DFT results

Task: estimate the r²SCAN for the defects, against the other code's G0W0 band edges result for Sr2(AsO4)Cl (space group Pbcm, No. 57).
Answer: p-type doping limit above the G0W0 VBM 2.13 eV and depth of the n-type pinning level below the G₀W₀ quasiparticle CBM 1.00 eV

Task: estimate the r²SCAN result for the (331) surface of Sc2Os (space group Fd-3m).
Answer: surface energy σ 1.59 J/m^2

Task: estimate the r²SCAN+U result for AgCu5Ge5BO18 (space group P1, No. 1).
Answer: mean atomic volume 16.4 Å3/atom

Q: What does r²SCAN give for Co5Si (space group Pmmn, No. 59)?
A: The compression modulus is 192 GPa.

Q: What does r²SCAN give for Pd2GaSb (space group P21/c, No. 14)?
A: The compression modulus is 116 GPa.

Task: estimate the r²SCAN result for Pr2IrAg (space group P21/m, No. 11).
Answer: D_calc 9.30 g/cc, E_hull (compound itself excluded from the hull) -25 meV atom⁻¹ and electronic DOS g(E_F) 0.65 per eV per atom

Q: What does r²SCAN+rVV10 give for GdBi16ScAs6Te18 (space group P1, No. 1)?
A: The compression modulus is 33 GPa.

Task: estimate the HSE result for Cu2ZnHfS4 (space group I-42m, No. 121).
Answer: calculated direct gap E_g^dir 2.39 eV, D_calc 5.12 g/cc and E_hull (compound itself excluded from the hull) 80 meV atom⁻¹